Simulation summary

Q: What does HSE06 give for the Si dangling bond backed by Si_2O, with added CH₃, in the interface region of HfO₂ on a Si(001) substrate (0.5 Å into the silicon from its upper (001) interface with HfO₂ (interface 1)) (remark: one site in one model; the site was built around H, so may be tight; a lower structure may be missing; not checked against measurements)?
A: The binding energy (positive if bound) relative to a free CH3 radical (charge 0 before and after) is 2.80 eV, the binding energy (positive if bound) relative to a free CH3 radical (Fermi level at the VBM of Si) is 2.51 eV, the binding energy (positive if bound) relative to a free CH3 radical (Fermi level at mid-gap of Si) is 2.80 eV and the binding energy (positive if bound) relative to a free CH3 radical (Fermi level at the CBM of Si) is 2.70 eV.